| crystal | method | minimum interfacial distance [Å] | interface dipole Δ [eV] |
|---|---|---|---|
| hexagonal Ti(0001) on a monoclinic Te2O5(001) substrate | r²SCAN+rVV10 | 1.77 | -0.536 |
| P-6m2 WC(10-10) on C2/c V2Se9(110) | r²SCAN+rVV10 | 1.92 | 0.301 |